{"compound": "SiO2(101) (α-cristobalite, 4.9 single silanols/nm²)", "system": "reaction O-Si(SiCl3)Cl2* + H2 → O-SiH(SiCl3)Cl* + HCl (co-reactant's ligand exchange; following O-H* + Si2Cl6 → O-Si(SiCl3)Cl2* + HCl; the grafted Si is bonded to one O of the surface; SiCl3 = trichlorosilyl), 1.63 nm² cell", "method": "r2SCAN+rVV10", "E_HOMO − E_vac of the slab before the reaction step [eV]": -7.78, "vacuum-aligned lowest empty level of the slab before the surface reaction [eV]": -1.76, "outward dipole change Δμ per cell (TS − initial surface) [e Å]": 0.19}